We ran MS-PBEl on the point defect Si_{Ge} in La4Ge3 in I-43d (1 in 12) and found that its N(E) within ~0.4 eV of EF is 0.482 states/eV per atom.